Calculated properties

At the CCSD(T)//ωB97X-D3(BJ) level, the gas-phase dissociation SiEt3Cl → SiEt2Cl + C2H5 (remark: not checked against measurements) shows a bond dissociation energy at 0 K of 3.82 eV. At the HISS level, Sn incorporated on the Hf sublattice paired with C incorporated on the O sublattice in m-HfO₂ (on the O site with 3 Hf neighbours at a mean 2.08 Å, net spin 0 μB at charge +2 and 1 μB at charge +1, in a metastable form at charge +2) (remark: a lower electronic state was found; one charge is never the lowest (negative U); the host also self-traps holes; such barriers missed their lab check, and real ones can be far lower) shows a classical capture barrier from the configuration-coordinate curves (hole capture at charge +1) of 0.42 eV and a Marcus capture barrier (hole capture at charge +1) of 0.35 eV. According to HSE06, the Ga self-interstitial paired with N incorporated on the O sublattice in beta-Ga₂O₃ (charge +1, spin 1/2, on the O site with 3 Ga at a mean 1.87 Å, about Cs symmetry, nucleus: O with 3 Ga at 1.81 to 1.94 Å, 4.41 Å from the atom with the most spin, mean of 4 alike) (remark: this charge is never the stable one) has an isotropic ¹⁷O hyperfine coupling a of -4.67 MHz, an axial ¹⁷O hyperfine coupling b (A∥ = a + 2b) of -0.37 MHz, a quadrupole coupling eQVzz/h of ¹⁷O of 5.29 MHz, a field-gradient asymmetry η of 0.38, a net spin on the atom (in its Voronoi cell) of 0.003 electrons and a net s spin on the atom (in its PAW sphere) of 0.001 electrons. According to r2SCAN-D4//ωB97X-D3(BJ), an intermediate of the gas-phase ligand exchange Mo(CH2CHCH2)Cp(CO)2 + TiCl4 → MoCpCl(CO)2 + Ti(CH2CHCH2)Cl3 (singlet, with both the old and the new bonds) (remark: not checked against measurements) has an enthalpy at 298 K relative to the separated reactants of 84.4 kJ/mol. According to rev-vdW-DF2, Br in place of one N atom 2.4 Å below the N-terminated ε-TaN(10-11) surface (remark: this method missed its lab check on pure metals; metastable, as the impurity lies over 1 eV lower away from the site) has a substitution energy (Br taken from gaseous HBr minus ½ H2, N returned to gaseous NH3 minus 3/2 H2) of 7.20 eV and a segregation energy (from the like site 4.8 Å deep, negative if this site is favored) of -0.36 eV. According to r2SCAN on HSE06 geometries, Cd on Ga's site next to Mn on Ga's site in wurtzite GaN (P63mc) (charge +1, spin 1, about Cs symmetry, nucleus: Ga with 4 N at 1.88 to 2.05 Å, 3.26 Å from the atom with the most spin, mean of 2 alike) (remark: the isotropic part lacks core polarization; in a test radical the isotropic part was over 25% off the all-electron value) has an isotropic ⁶⁹Ga hyperfine coupling a of 25.4 MHz and an axial ⁶⁹Ga hyperfine coupling b (A∥ = a + 2b) of 1.84 MHz. According to r2SCAN+rVV10//rev-vdW-DF2, the reaction IrCl3* → IrCl2* + Cl* on Ir(111) precovered with 7.8 CO per nm² (1.03 nm² cell) (remark: the same calculation in rev-vdW-DF2 missed its lab check on clean surfaces' barriers; the layer rearranges into a higher form than its reference, and a lower one may exist) has an activation barrier from the adsorbed reactant of 0.51 eV, an energy of the transition state relative to the gas-phase reactant of -3.29 eV and an energy of the transition state less that on the clean surface, both relative to the gas of 1.37 eV. According to r²SCAN, an O interstitial defect in PtAl₂ (Fm3̄m) (most stable site, O next to 3 Al, host Pt displaced off the lattice sites, O taken from O2 gas) (remark: not checked against measurements; the lowest interstitial has a host atom off its site, which may take a high barrier to reach; in the undisturbed crystal it would dissolve less, bind to vacancies more strongly and perhaps move faster) has a solution energy (without zero-point energy) of -2.34 eV and a solution energy (with zero-point energy) of -2.32 eV.